Simulation summary

According to r2SCAN, CaSiTeO$_6$ in P312 has a formation energy of -2.3 eV/atom. According to r2SCAN, LiEuYSe$_3$ in C2/m has a formation energy of -2.1 eV/atom. According to r2SCAN, Mg4MnS5 in C2/m has a formation energy of -1.6 eV/atom. At the r2SCAN+rVV10 level, BaSc$_2$Se$_4$ in Pnma shows a formation energy of -2.1 eV/atom.